DFT results

NbMoGaC [P3̄m1, no. 164] by anisotropic Eliashberg theory in r2SCAN → T_c (anisotropic Eliashberg, r2SCAN, any SOC correction included) 10.0 K
Y₂AlGe₂Si [Pnma, no. 62] by anisotropic Eliashberg theory in r2SCAN → T_c (anisotropic Eliashberg, r2SCAN, any SOC correction included) 5.2 K
Sc8As4Se3 [C2/m] by anisotropic Eliashberg theory in r2SCAN → T_c (anisotropic Eliashberg, r2SCAN, any SOC correction included) 0.0 K
TiCu₅ [F4̄3m, no. 216] by anisotropic Eliashberg theory in r2SCAN → T_c (anisotropic Eliashberg, r2SCAN, any SOC correction included) 7.7 K
YAlC [Cmcm] by anisotropic Eliashberg theory in r2SCAN → T_c (anisotropic Eliashberg, r2SCAN, any SOC correction included) 0.0 K
La₂Al₂Ge₃ [C2/m, no. 12] by anisotropic Eliashberg theory in r2SCAN → T_c (anisotropic Eliashberg, r2SCAN, any SOC correction included) 2.5 K
Nb3BeC [Cmcm] by anisotropic Eliashberg theory in r2SCAN → T_c (anisotropic Eliashberg, r2SCAN, any SOC correction included) 0.2 K
Nb₄GaB [Cmcm, no. 63], spin-orbit: if heavy by anisotropic Eliashberg theory in r2SCAN → T_c (anisotropic Eliashberg, r2SCAN, any SOC correction included) 1.0 K
La₃Al₄Si₆ [P3̄m1, no. 164] by anisotropic Eliashberg theory in r2SCAN → T_c (anisotropic Eliashberg, r2SCAN, any SOC correction included) 0.8 K
Ti₃C₂N [P3̄m1, no. 164], spin-orbit: if heavy by anisotropic Eliashberg theory in r2SCAN → T_c (anisotropic Eliashberg, r2SCAN, any SOC correction included) 0.0 K
Sc₄NS₃ [Cmmm, no. 65], spin-orbit: if heavy by anisotropic Eliashberg theory in r2SCAN → T_c (anisotropic Eliashberg, r2SCAN, any SOC correction included) 0.3 K
RbNa3Ag8 [R3m] by anisotropic Eliashberg theory in r2SCAN → T_c (anisotropic Eliashberg, r2SCAN, any SOC correction included) 0.0 K
CaGe₃ [I4/mmm, no. 139] by anisotropic Eliashberg theory in r2SCAN → T_c (anisotropic Eliashberg, r2SCAN, any SOC correction included) 7.1 K
rock-salt YSe [Fm-3m] by anisotropic Eliashberg theory in r2SCAN → T_c (anisotropic Eliashberg, r2SCAN, any SOC correction included) 6.8 K
ScS [P6₃/mmc, no. 194] by anisotropic Eliashberg theory in r2SCAN → T_c (anisotropic Eliashberg, r2SCAN, any SOC correction included) 0.0 K
Ca₃Cu₃Ga₈ [Immm, no. 71] by anisotropic Eliashberg theory in r2SCAN → T_c (anisotropic Eliashberg, r2SCAN, any SOC correction included) 0.0 K
Sc₄TiN₅ [R3̄m, no. 166], spin-orbit: if heavy by anisotropic Eliashberg theory in r2SCAN → T_c (anisotropic Eliashberg, r2SCAN, any SOC correction included) 0.5 K
Sr₂Cu₆P₅ [I4/mmm, no. 139] by anisotropic Eliashberg theory in r2SCAN → T_c (anisotropic Eliashberg, r2SCAN, any SOC correction included) 0.6 K
V₈Mo₄Cr [C2/m, no. 12] by anisotropic Eliashberg theory in r2SCAN → T_c (anisotropic Eliashberg, r2SCAN, any SOC correction included) 4.3 K
Nb₅Ge [Cmmm, no. 65] by anisotropic Eliashberg theory in r2SCAN → T_c (anisotropic Eliashberg, r2SCAN, any SOC correction included) 2.1 K
Nb₂Se [P4/nmm, no. 129] by anisotropic Eliashberg theory in r2SCAN → T_c (anisotropic Eliashberg, r2SCAN, any SOC correction included) 7.5 K
Sc₃AlO [Pm3̄m, no. 221], spin-orbit: if heavy by anisotropic Eliashberg theory in r2SCAN → T_c (anisotropic Eliashberg, r2SCAN, any SOC correction included) 0.8 K
Sc8ZrN6 [R-3] by anisotropic Eliashberg theory in r2SCAN → T_c (anisotropic Eliashberg, r2SCAN, any SOC correction included) 0.0 K
BaIn₂ [Imma, no. 74], spin-orbit: if heavy by anisotropic Eliashberg theory in r2SCAN → T_c (anisotropic Eliashberg, r2SCAN, any SOC correction included) 0.0 K